SnMn23F48 (space group #1) by r2SCAN+U => calculated electronic band gap E_g with SOC included 3.73 eV
HfGe2O6 (space group C2/c), neutral O vacancy, O-rich by r2SCAN => energy of formation 3.3 eV
ruarsite (RuAsS), (001) surface by r2SCAN+rVV10 => surface energy σ 1.5 J/m²
Ca16TiSn15O48 (space group P-1) by r2SCANh => calculated VBM–CBM gap 4.3 eV
Hf2CAs(20-21) (space group #194) by r2SCAN => surface energy σ 1.8 J/m²
BaIn2Se4 (space group Fddd) by r2SCAN+rVV10 => modulus of elasticity in shear 16 GPa, elastic modulus (E) 42 GPa
4H-zinc sulphide (space group #186), Si at an interstitial site by the study of a defect in DD-RSH-CAM (with r2SCAN's lattice and size correction) => donor level below the CBM (DD-RSH-CAM) 1.62 eV, defect acceptor level above the VBM (DD-RSH-CAM) 3.33 eV, DD-RSH-CAM energy separation between the deepest defect level and the nearer of the VBM and CBM 1.62 eV
Zn5Al2S8 (space group I-4m2), interstitial Ag by a hydrogen-like model (on r2SCAN's band mass) (remark: a hydrogen-like estimate) => donor level below the CBM (DD-RSH-CAM) 0.05 eV, DD-RSH-CAM energy separation between the deepest defect level and the nearer of the VBM and CBM 0.05 eV
Bi2RuZr6(10-10) (space group #189) by r2SCAN => E_ad of H using r²SCAN -1.328 eV
Na2UGeO6 (space group P42/m) by HSE06 => calculated VBM–CBM gap 4.5 eV
ordered AlSb0.25As0.75 (space group #215) by HSE06 => calculated VBM–CBM gap 1.4 eV
RhZnNa2O4 (space group #13) by HSE06 => calculated VBM–CBM gap 1.7 eV